Computed values

- CuAgIr3Ru5 [P3m1], substitutional palladium on the iridium site (site 1 of 3), doped with 16.7% palladium: AM05 average DOS within approximately ±0.4 eV of the Fermi level 1.059 states/eV per atom, spin polarisation near the Fermi level 0.22 %, total magnetization of the cell 0.841 Bohr magnetons, maximum local spin moment 0.407 Bohr magnetons
- PtMg11Sr [C2/m], substitutional calcium on the strontium site, 1 of 4 replaced: r²SCAN unit-cell parameter a 5.719 angstrom, cell length b 14.35 angstrom, c-axis lattice parameter 7.746 angstrom, avg. dopant–NN distance (20 neighbors) 3.707 angstrom, per-atom volume change ΔV/V_0 -0.594 %
- ordered PtSe0.5S0.5 [P42]: r²SCAN mean atomic volume 18.6 Å³/atom
- AlNi4Ta2Ge5 [I4/mmm]: BEEF-vdW (remark: doubtful: the cell and its end members may not have kept one structure) mixing energy relative to TaNi2Al3 and TaNi2Ge3 in the P4/mmm structure -6.600 meV per atom
- Cu13Pd2 [P-1], neutral copper vacancy defect (site 4 of 7), 30-atom host supercell, Cu-rich regime: PET-OMAD-S (machine-learned potential) formation energy 1.27 eV
- TiZrHf2S8 [P3m1]: DD-RSH-CAM calculated widest band gap in the vicinity of the Fermi level 1.414 eV, calculated energy of the lowest unoccupied state relative to the highest occupied state 1.414 eV
- L12 Pd3Fe, substitutional silicon on the palladium site, 1 of 24 replaced: PBEsol unit-cell parameter a 3.820 angstrom, avg. dopant–NN distance (12 neighbors) 2.669 angstrom, per-atom volume change ΔV/V_0 -0.504 %
- Ga6InAs3Sb4 [Imm2], neutral antimony vacancy defect (site 4 of 4), pure-element reservoirs, 28-atom supercell: r²SCAN formation energy 3.13 eV
- NiMnF6 [R-3], (11-20)-oriented surface, 12.4 Å thick layer: HISS net magnetization 0.62 μB per atom
- zincblende aluminium antimonide, substitutional vanadium on the aluminum site, 1 of 16 replaced: LDA ΔE_sub 2.14 eV
- SrPtAgGa2 [P4/nmm], (100) surface, 4.4 Å film: r2SCAN-L (remark: doubtful: it includes the strain energy of another functional's geometry) E_surf 0.85 J/m^2
- Cd2SnS2Se [P3m1], neutral Se-on-S antisite (next to 6 Cd), 24-atom cell: HSE06 calculated widest band gap in the vicinity of the Fermi level 0.344 eV, calculated energy of the lowest unoccupied state relative to the highest occupied state 0.344 eV
- Zn3Hf3N [Fd-3m], substitutional silver on the zinc site (6-fold site), 1 of 12 replaced: HISS average DOS within approximately ±0.4 eV of the Fermi level 0.465 states/eV per atom
- NiPbF6 [R-3], (10-10) surface, 4.5 Å film: HSE06 E_surf 0.35 J/m^2
- BiSc3Te2 [I4/mmm]: PBEsol mean atomic volume 25.0 Å³/atom
- CsClF6 [R-3], neutral hydrogen in an interstitial position, pure-element reservoirs, 24-atom supercell: HSE06 formation energy -2.92 eV
- Pt2CoW [I4/mmm]: PBEsol C12 250.4 GPa, C13 240.9 GPa, C33 445.9 GPa, C44 176.0 GPa, maximum local spin moment 0.602 Bohr magnetons, polycrystalline Poisson's ratio ν (Hill average) 0.300
- Ti5Ge [Cmmm]: PET-OMAD-S (machine-learned potential) mean atomic volume 15.9 Å³/atom
- Ti2GaGe3 [Amm2], (010) surface, 10.9 Å film: r²SCAN average nearest-neighbour interatomic distance 2.584 angstrom, slab thickness between the outermost nuclei 9.530 angstrom, shortest interatomic contact 2.503 angstrom
- CrLiSe2 [R-3m], (11-20)-oriented surface, 3.7 Å thick layer: HISS net magnetization 0.75 μB per atom
- Al2CuIrRu2 [P4/mmm], (110)-oriented surface, 8.4 Å thick layer: PBEsol E_surf 2.26 J/m^2
- NiBaSi [Cmce]: r²SCAN unit-cell parameter a 10.25 angstrom, cell length b 7.549 angstrom, c-axis lattice parameter 7.540 angstrom, crystal density 5.104 g/cc, average nearest-neighbour interatomic distance 2.606 angstrom, shortest interatomic contact 2.207 angstrom
- scheelite-type SrMoO4 [I41/a], Rh substituting for Mo, 12.5% Rh: r²SCAN calculated energy of the lowest unoccupied state relative to the highest occupied state 0.383 eV
- Lu4Te3S4 [C2/m]: r²SCAN average distance between S and its 4 nearest neighbours 2.676 angstrom